* Sr5CaHfO8 (Immm): PBEsol transverse sound velocity v_t of the polycrystalline aggregate 3.402 km/s, θ_D from the mean sound velocity 440.2 K
* La₂YRhPd₂Sn₃ (010) surface (Amm2), thickness t = 19.6 Å: PBEsol WF 2.8 eV
* ordered Cd₀.₆Hg₀.₄Se₀.₄Te₀.₆ (010) surface (Cm), thickness t = 4.5 Å: HSE06 average nearest-neighbour interatomic distance 2.663 Å, film thickness t from the outermost nuclear positions 3.096 Å, minimum distance between any two atoms 2.590 Å
* ordered PtS₁.₅Se₀.₅ (P2/m), nanosheet, number of layers: 1: optB88-vdW E_vac − E_CBM 4.6 eV
* Mn₂Ni₄Zn₃ intermetallic (C2/m), (001) face, thickness t = 22.1 Å: r2SCAN N(E) within ~0.2 eV of E_F 0.504 states/eV per atom, spin polarisation near the Fermi level -25.29 %, maximum site-projected spin moment 3.656 μ_B
* TiAu₃Zn₂ intermetallic (P4/mmm), magnesium at the zinc position, 1 of 8 replaced: PBEsol energy of substitution -0.7 eV
* Li2InSbSe4 (I-4m2): BEEF-vdW N(E) within ~0.2 eV of E_F 0.103 states/eV per atom
* indium gallium aluminum nitride InGaAlN₃ (Cc): v2-sregTM computed largest gap near E_F 1.840 eV, computed ε(lowest unoccupied) − ε(highest occupied) 1.840 eV
* HgAl₂SeTe₃ (P1): HSE06 a-axis length 6.123 Å, unit cell dimension b 6.155 Å, length of lattice vector c 7.199 Å
* tin telluride SnTe₂ (Pa3̄), (110) face, thickness t = 5.3 Å: PBEsol E_surf 0.2 J/m²
* Hf5AlSn2 (C2/c), neutral Sn-on-Al antisite, 32-atom cell, from the pure elements: r²SCAN+SOC (remark: doubtful: it includes the strain energy of another functional's geometry) defect formation enthalpy ΔH_f 0.0 eV
* calcium antimonide CaSb (R3m), (112̄0) face, thickness t = 9.7 Å: HSE06 E_vac − E_CBM 3.6 eV
* Pt₂Cu₁₃ intermetallic (P1̄), (100) face, thickness t = 10.6 Å: HSE06 N(E) within ~0.2 eV of E_F 0.252 states/eV per atom
* strontium gold tin sulfide SrAu₂SnS₄ (I222), (010) face, thickness t = 7.6 Å: PBEsol+D3 valence band maximum below the vacuum level 5.6 eV
* nickel indium nitride Ni₆In₂N (Fm3̄m), (111) face, thickness t = 13.0 Å: r²SCAN+rVV10 WF 4.9 eV
* WMo₂S₅Te (Cm), nanosheet, number of layers: 1: vdW-DF-cx (remark: doubtful: it includes the strain energy of another functional's geometry) E_form -0.9 eV per atom